At the ωB97X-D3(BJ) level, gaseous SeMe(NHtBu)⁻ (doublet, in loosely held pieces, anion of: (tert-butylamido)(methyl)selenium) (remark: the ion is at best metastable) shows a net Hirshfeld charge on the Se atom of -0.61 e and a net Hirshfeld spin population at the Se site of 0.00.